{"compound": "MoSe2", "space_group": "R3m", "method": "a thermal average over PBEsol's bands (fitted to HSE06's)", "hole transport effective mass m*σ from HSE06 bands [m_e]": 0.773}
{"compound": "MgBeSe2", "space_group": "I-42d", "method": "a thermal average over PBEsol's bands (fitted to HSE06's, with spin-orbit coupling)", "hole transport effective mass m*σ from HSE06 bands [m_e]": 0.885}
{"compound": "MgBeTe2", "space_group": "I-42d", "method": "a thermal average over PBEsol's bands (fitted to HSE06's, with spin-orbit coupling)", "hole transport effective mass m*σ from HSE06 bands [m_e]": 0.638}
{"compound": "Zn2GeSe4", "space_group": "I-42m", "method": "a thermal average over PBEsol's bands (fitted to HSE06's, with spin-orbit coupling)", "hole transport effective mass m*σ from HSE06 bands [m_e]": 0.914}
{"compound": "Cd3BeTe4", "space_group": "P-43m", "method": "a thermal average over PBEsol's bands (fitted to HSE06's, with spin-orbit coupling)", "hole transport effective mass m*σ from HSE06 bands [m_e]": 0.708}
{"compound": "RbSnP", "space_group": "P63mc", "method": "a thermal average over PBEsol's bands (fitted to HSE06's, with spin-orbit coupling)", "hole transport effective mass m*σ from HSE06 bands [m_e]": 0.422}
{"compound": "chalcopyrite CuAlS2", "space_group": "I-42d", "method": "a thermal average over PBEsol's bands (fitted to HSE06's, with spin-orbit coupling)", "hole transport effective mass m*σ from HSE06 bands [m_e]": 1.255}
{"compound": "TlSbO3", "space_group": "R-3", "method": "a thermal average over PBEsol's bands (fitted to HSE06's)", "hole transport effective mass m*σ from HSE06 bands [m_e]": 0.891}